formula  symmetry  experiment  method  calculated band gap [eV]
ferroelectric lithium niobate  -  band gap = 4.0 eV (approximate value)  DD-r²SCANH with spin-orbit coupling  5.7
trigonal GeSi7O16  P3121, no. 152  -  DFT-r2SCAN  6.1
hexagonal Zn2Zr3O8  P63mc, no. 186  -  DFT-r2SCAN  3.8
Ag2HfTeO6  R3  -  DFT-HSE06  2.4
perovskite barium hafnium sulfide  -  -  G0W0 with spin-orbit coupling  2.3
monoclinic indium tantalate  -  -  DFT-HSE06  5.3
hexagonal boron monosulfide  P63/mmc, no. 194  BS (rhombohedral (r-BS), R-3m): optical gap = 3.1 eV (powder, absorption onset at 400 nm, p-type, UV-vis absorption)  optB86b-vdW  1.7
AgInTeSe  I212121  -  HSEsol  0.9